Computed values

At the rev-vdW-DF2 level, the band of the symmetric C-H stretch of CH3 bonded to Si (3 modes per cell) at the reacting site before the step O-SiMe3* + SiH2Cl2 → O-SiH2Cl* + SiMe3Cl (earlier: SiMe3(NMe2) binds at O-H and loses NMe2 as HNMe2) on hydroxylated (101) face of α-cristobalite SiO2 with 4.9 OH nm⁻² present as single silanols (computational cell 1.6 nm² in area) shows an average length of the stretching bonds of 1.103 angstrom.